DFT results

1. Bi3AcS6 (P2_1/m, No. 11), antisite actinium on the bismuth sublattice (Ac_Bi), at (0.81, 0.25, 0.52) on a 2e lattice site: r2SCAN+rVV10 with HSE06 band edges (remark: further charges may be stable) (2+/0) thermodynamic transition level above the valence band edge 0.03 eV, (2+/0) thermodynamic transition level below the conduction band edge 2.01 eV
2. AlSr2BaO4F (I4/mcm, No. 140), (100) slab, terminated by Sr over 2 O: r2SCAN meta-GGA γ_surf 1.05 J/m2
3. NiDy2BaO5 (Immm, No. 71), (010) slab, terminated by 2 O over BaDy2NiO: r2SCAN+U Δz of surface O (positive away from the slab center) -0.52 Å
4. ordered Mg0.5Cd0.5SiP2 (I-4, No. 82), cadmium vacancy (V_Cd), in the growth regime where the defect forms most readily: r2SCAN with HSE06 band edges defect formation energy ΔHD,q (q = -1, EF = EV) 3.24 eV, defect formation energy ΔHD,q (q = -2, EF = EV) 4.20 eV
5. ordered Mg0.25Cd0.5Zn0.25Te (I-4, No. 82), aluminum substitutional on magnesium (Al_Mg), in the growth regime where the defect forms most readily: r2SCAN+rVV10 with HSE06 band edges E_form (EF at midgap) -0.04 eV
6. RuLa2C (Immm, No. 71): r2SCAN+rVV10 ΔHf -0.21 eV/atom
7. SbTeSe (C2/m, No. 12), (100) slab, terminated by Te over Se: r2SCAN+rVV10 workfunction 5.37 eV
8. AuK2P (Cmcm, No. 63): r2SCAN+rVV10 with HSE06 band edges Fermi-level limit for hole doping measured upward from the top of the valence band -0.59 eV, n-type Fermi-level limit below the conduction band edge -0.41 eV
9. TiZr2Se6 (C2/m, No. 12), (20-1) slab, terminated by 3 Se over Zr2Ti: r2SCAN+rVV10 Δz of surface Se (positive away from the slab center) 0.01 Å
10. thortveitite-type Sc2Si2O7, nitrogen substitutional on oxygen (N_O), 4i site at (0.39, 0, 0.72), under the growth conditions most favorable for the defect: r2SCAN with HSE06 band edges (remark: further charges may be stable) defect formation energy ΔHD,q (q = +3, EF = EV) -1.83 eV, defect formation energy ΔHD,q (q = +2, EF = EV) -0.59 eV, defect formation energy ΔHD,q (q = +1, EF = EV) 0.75 eV, defect formation energy ΔHD,q (q = 0, EF = EV) 2.29 eV, defect formation energy ΔHD,q (q = -1, EF = EV) 5.25 eV
11. wurtzite GaN (P6_3mc, No. 186), beryllium-phosphorus pair (Be_Ga–P_N): HSE06 hybrid DFT (remark: Be_Ga–P_N can rearrange into a lower defect; shallow levels aren't counted) lowest stable charge state -1 e
12. ZnIn2Te3Se (P1), Se vacancy: DD-RSH-CAM (2+/0) thermodynamic transition level above the valence band edge 0.39 eV, (2+/0) thermodynamic transition level below the conduction band edge 1.50 eV, (0/2-) thermodynamic transition level above the valence band edge 1.67 eV, (0/2-) thermodynamic transition level below the conduction band edge 0.23 eV
13. Sc5Ge4 (Pnma, No. 62), (100) slab, terminated by Ge over 2 Sc and 2 Sc: r2SCAN meta-GGA azimuthally averaged tensile surface stress 1.3 N/m
14. BiAgP2Se6 (R-3, No. 148), fluorine substitutional on selenium (F_Se), 18f site at (0.0, 0.37, 0.63), most favorable growth conditions for the defect: r2SCAN+rVV10 with HSE06 band edges E_form (EF at midgap) 0.96 eV
15. Ti2NiIr (Fm-3m), (100) surface, ending in 2 Ti over NiIr: r2SCAN meta-GGA workfunction 4.19 eV
16. scheelite WSrO4 (I4_1/a, No. 88), hydrogen in an interstitial position (H_i): r2SCAN with HSE06 band edges (1+/1-) thermodynamic transition level above the valence band edge 4.20 eV, (1+/1-) thermodynamic transition level below the conduction band edge 1.84 eV
17. (SbxBi1−x)2Se3 (x = 0.75) (Pnma, No. 62), randomly substituted solid solution: r2SCAN+rVV10 mixing enthalpy ΔH_mix 0.5 meV atom⁻¹, regular-solution interaction parameter 0.007 eV per shared site, crystallographic density Dx 6.21 g/cm3, volume expansion relative to Vegard's rule 0.2 %
18. ordered BeSiAs1.5P0.5 (C2, No. 5), niobium substitutional on silicon (Nb_Si): r2SCAN with HSE06 band edges zero-phonon transition energy for electron capture by the q = +1 defect 1.13 eV, structural relaxation energy after a defect of charge +1 captures an electron 0.08 eV, emission peak energy for radiative electron capture in charge state +1 1.04 eV, photoluminescence linewidth at room temperature for recombination of a conduction-band electron with the defect in charge state +1 0.16 eV
19. HT-clinoenstatite MgSiO3, (110) slab, terminated by O over Mg, from the bulk band edges: r2SCAN meta-GGA electron affinity χ 2.43 eV
20. Au2MgF8 (C2/m, No. 12), (001) slab, terminated by AuF4 over Mg: r2SCAN+rVV10 cleavage energy Ecl 24.8 meV/Å^2, azimuthally averaged tensile surface stress -0.2 N/m
21. Cr2Y2C3 (C2/m, No. 12), neutral yttrium vacancy (V_Y), Y-rich: r2SCAN meta-GGA formation energy 3.82 eV
22. TiHf4N4 (I4/m, No. 87): r2SCAN meta-GGA density of states at the Fermi energy including spin-orbit interaction 0.40 per eV per atom, cohesive energy including spin-orbit coupling 7.03 eV/atom
23. baddeleyite-type HfO2, calcium-sulfur pair (Ca_Hf–S_O): r2SCAN meta-GGA (remark: Ca_Hf–S_O(+4) may not be converged) metastable (5+/4+) thermodynamic transition level above the valence band edge -0.57 eV, metastable (4+/3+) thermodynamic transition level above the valence band edge 0.88 eV
24. C18H32MnN2O8P2 (P-1), (010) surface, ending in H over H, CH (out of CH2O), 2 H (out of C2H3), H, C2H (out of C2H3), CO, HO (out of CH2O), H, P and 2 H, from the bulk band edges: r2SCAN+rVV10 ionization potential (IP) 3.91 eV